Simulation summary

Formula & Method & Remark & Electron Schottky barrier [eV] & Hole Schottky barrier [eV] \\
\hline
cubic SrPd$_2$(100)/monoclinic InGa$_3$N$_4$(010) [wurtzite (11-20)] & r2SCAN+rVV10 with HSE06 band edges & this method failed a lab check: a barrier's change between two metals on one substrate & 0.720 & 1.47 \\
hexagonal C(0001)/rhombohedral IrF$_3$(0001) & r2SCAN+rVV10 with HSE06 band edges & this method failed a lab check: a barrier's change between two metals on one substrate & 2.12 & 1.11 \\
cubic TaC(100)/zircon-type ZrSiO$_4$(100) & r2SCAN+rVV10 with HSE06 band edges & this method failed a lab check: a barrier's change between two metals on one substrate & 1.59 & 4.90 \\
W/In$_2$AsP(110) interface & r2SCAN with HSE06 band edges & this method failed a lab check: a barrier's change between two contacts on one III–V crystal; this method failed a lab check: a barrier's change between two nitrides or other such compounds on Si or Ge & -0.146 & 0.897 \\